Simulation summary

calcite-type GaBO3 [R-3c] was studied in DFT (PBEsol), where its bulk modulus equals 202 GPa.